Computed values

In₂GaAl₂N₅ (space group I-4m2) by optB88-vdW (remark: doubtful) → hole mass (harmonic mean over directions) 0.373 m_e
Cu2Al5 (space group R-3m), +0.8% biaxial strain in the (0001) plane by DFT-PBEsol → density of states within about 0.2 eV of the Fermi level 0.347 states/eV per atom, energy relative to the unstrained cell 0.992 meV/atom, mean in-plane stress, positive in tension 1.384 GPa
Hf₄Zr₂InBi₂ (space group Amm2) by SCAN+rVV10 → theoretical band gap 0.00 eV
AgTe₂O₅ (space group C2/c), +0.8% (001) biaxial strain by r2SCAN+D3(BJ) → theoretical band gap 0.00 eV